Computed values

[DFT-HSE06] 4H-carborundum, iron in an interstitial position, 4H polytype, charge 0, spin 1, about C3v symmetry, nucleus: Si with 4 C at 1.84 to 1.88 Å, 3.67 Å from the atom with the most spin (remark: the isotropic part lacks core polarization): smallest-magnitude principal value of the ²⁹Si hyperfine tensor = 7.79 MHz, middle principal silicon-29 HFC value by magnitude = 8.04 MHz, largest-magnitude principal component of A(²⁹Si) = 8.04 MHz
[DFT-HSE06] Si (elemental silicon), hydrogen in an interstitial position, charge 0, spin 1/2, about D3d symmetry, nucleus: Si with 1 H at 1.62 Å and 3 Si at 2.32 Å, with the most spin, mean of 2 alike (remark: this charge is never the stable one; probably depends on the cell's size; the isotropic part lacks core polarization): smallest-magnitude principal value of the ²⁹Si hyperfine tensor = -74.4 MHz, middle principal silicon-29 HFC value by magnitude = -74.4 MHz, largest-magnitude principal component of A(²⁹Si) = -142 MHz
[DFT-HSE06] α-quartz silicon(IV) oxide, fluorine on the oxygen site complexed with phosphorus on the silicon site, charge -1, spin 1/2, about C1 symmetry, nucleus: Si with 4 O at 1.59 to 1.63 Å, 4.38 Å from the atom with the most spin (remark: this charge is never the stable one; the isotropic part lacks core polarization): smallest-magnitude principal value of the ²⁹Si hyperfine tensor = -34.5 MHz, middle principal silicon-29 HFC value by magnitude = -34.5 MHz, largest-magnitude principal component of A(²⁹Si) = -39.1 MHz